Calculated properties

Q: What does r2SCAN, from the Fermi surface give for Cd$_{12}$Hg$_2$Au$_6$Pd$_5$Rh$_2$ [Cmmm, orthorhombic]?
A: The direction-averaged plasma frequency is 6.07 eV.

Task: estimate the r2SCAN, from the Fermi surface result for cubic Laves phase lanthanum dialuminide [Fd$\bar{3}$m, cubic].
Answer: direction-averaged plasma frequency 3.84 eV

Task: estimate the r2SCAN, from the Fermi surface result for B2 IrSc.
Answer: direction-averaged plasma frequency 3.57 eV

Q: What does r2SCAN, from the Fermi surface give for Al$_2$BeCo$_3$ [P$\bar{3}$m1, trigonal]?
A: The direction-averaged plasma frequency is 5.05 eV.

Q: What does r2SCAN, from the Fermi surface give for Co$_2$CaSi$_2$ [Pnma, orthorhombic]?
A: The direction-averaged plasma frequency is 2.71 eV.

Task: estimate the r2SCAN, from the Fermi surface result for MoBe2 [Fd-3m].
Answer: direction-averaged plasma frequency 3.35 eV

Q: What does r2SCAN, from the Fermi surface give for Al$_2$OsFeTa$_2$ [Cmcm, orthorhombic]?
A: The direction-averaged plasma frequency is 2.41 eV.

Task: estimate the r2SCAN, from the Fermi surface result for Zr$_8$Hf$_4$C$_8$S$_5$ [R3m, rhombohedral].
Answer: direction-averaged plasma frequency 2.08 eV